First-principles data

| formula | case | functional | d(Si-O) of the new bond, product [Å] |
|---|---|---|---|
| α-cristobalite SiO2(101) with 4.9 Q3 silanols (single Si-OH) per nm² | reaction O-H* + SiMe3(NMe2) → O-SiMe3* + HNMe2 (first ligand exchange), lateral cell area of 1.63 nm² | r2SCAN+rVV10 | 1.66 |